Calculated properties

HSE06-D3(BJ)//r2SCAN+rVV10 with a CCSD(T) cluster correction gives the etch step (*Si)2SnF2 + HF(g) → (*Si)SnF3 + *SiH (HF breaking the Sn-Si back bond; once the site has reacted with 1 F2; Sn in place of the reacting Si atom) on silicon (100) surface in the 2×1 reconstruction with one fluorine atom at each end of every dimer (cell area 1.18 nm²) (remark: not checked against measurements) an initial-state adsorption energy E_ad (negative for binding) of -0.33 eV and a reaction energy from separated reactants to product of 0.00 eV.
HSE06-D3(BJ)//r2SCAN+rVV10 with a ωB97M-V cluster correction predicts that the etch step (*O)2SiCl2 + HF(g) → (*O)SiCl2F + *OH (HF breaking the Si-O back bond; once the site has reacted with 1 HCl) on α-cristobalite SiO2(101) with 4.9 single silanols per nm² (1.63 nm² cell) (remark: not checked against measurements) has an initial-state adsorption energy E_ad (negative for binding) of -0.60 eV and a reaction energy from separated reactants to product of 0.01 eV.